Calculated properties

monolayer MoS2 capped with amorphous Al2O3, Al atom (bonded to 3 O at 1.68 to 1.81 Å and 1 S at 2.41 Å; bonded to the added S; 2.0 Å into the amorphous Al2O3 from the interface) at S on O's site (charge +2; 0.6 Å into the amorphous Al2O3 from the interface) in a stack by PBEsol ΔSCF on HSE06+D3(BJ) geometries (remark: atoms' shifts narrowly missed their lab check; one small model of the interface; includes a wider rearrangement of the stack; atoms move off their sites; the frozen core made Al's shifts 12% off in test molecules) => XPS binding-energy shift of Al 2p from the same atom's defect-free value 0.89 eV, initial-state part of the defect-induced Al 2p BE shift (same atom, with vs. without the defect) 1.31 eV, Al 2p chemical shift due to final-state effects, relative to the same atom in the defect-free system -0.42 eV
wurtzite AlN (space group P63mc), Ca on Al's site next to a vacancy of N, charge +2, atom: Al with 4 N at 1.83 to 2.12 Å and 3 Al at 2.60 to 2.61 Å, 2.7 Å from the defect by HSE06 ΔSCF on r²SCAN geometries (remark: such values missed their lab check, which had only other elements) => Al 2p XPS chemical shift relative to the defect-free host 1.41 eV
Al2O3/Al0.25Ga0.75N(0001), Al atom (bonded to 4 O at 1.86 to 2.08 Å; 1.6 Å from the defect's centre; 4.1 Å into the amorphous Al2O3 from the interface at the Ga face (0001) of Al0.25Ga0.75N) at an O vacancy (charge 0; 3.6 Å into the amorphous Al2O3 from the interface at the Ga face (0001) of Al0.25Ga0.75N) in a stack by HSE06 ΔSCF (remark: atoms' shifts narrowly missed their lab check; one small model of the interface; the glass has partly ordered; the frozen core made Al's shifts 12% off in test molecules; includes this model's interface dipole) => shift in the aluminum 2p core-electron binding energy from its mean inside the pristine Al0.25Ga0.75N 0.40 eV
Al2O3/Si(001), Al atom (bonded to 4 O at 1.72 to 1.90 Å; 3.2 Å from the defect's centre; 5.9 Å into the amorphous Al2O3 from the other interface) at an O vacancy (charge +2; 6.7 Å into the amorphous Al2O3 from the interface) in a stack by HSE06 ΔSCF (remark: atoms' shifts narrowly missed their lab check; one small model of the interface; includes a wider rearrangement of the stack; atoms move off their sites; the frozen core made Al's shifts 12% off in test molecules) => XPS binding-energy shift of Al 2p from the same atom's defect-free value 1.26 eV
rhombohedral lanthanum aluminium oxide, antimony at the aluminum position, charge +2, atom: Al with 6 O at 1.87 to 1.93 Å, 3.8 Å from the defect by HSE06 ΔSCF on r²SCAN geometries (remark: such values missed their lab check, which had only other elements) => Al 2p XPS chemical shift relative to the defect-free host 0.31 eV
hafnium zirconate (space group Pc), complex formed by yttrium at the zirconium position and aluminum at the zirconium position, polar orthorhombic phase, Hf and Zr in alternate (001) planes, charge 0, atom: Al with 6 O at 1.84 to 2.17 Å, part of the defect by HSE06 ΔSCF on r²SCAN geometries (remark: such values missed their lab check, which had only other elements) => Al 2p core-level binding energy shift relative to substitutional Al on the Hf site in charge state -1 0.30 eV
alpha-aluminum(III) oxide (space group R-3c), complex formed by zirconium at the aluminum position and silicon at the aluminum position, charge -2, atom: Al with 3 O at 1.79 Å, 2.4 Å from the defect by HSE06 ΔSCF on r²SCAN geometries (remark: such values missed their lab check, which had only other elements) => Al 2p XPS chemical shift relative to the defect-free host -1.62 eV
amorphous Al2O3 film on amorphous In3GaZn2O8, Al atom (bonded to 3 O at 1.75 to 1.81 Å and 1 In at 2.89 Å; 1.6 Å from the defect's centre; 0.3 Å into the amorphous Al2O3 from the interface) at an O vacancy (charge 0; 0.6 Å into the amorphous In3GaZn2O8 from the interface) in a stack by HSE06 ΔSCF (remark: atoms' shifts narrowly missed their lab check; one small model of the interface; the frozen core made Al's shifts 12% off in test molecules) => Al 2p binding energy shift relative to the average inside the defect-free amorphous Al2O3 -0.57 eV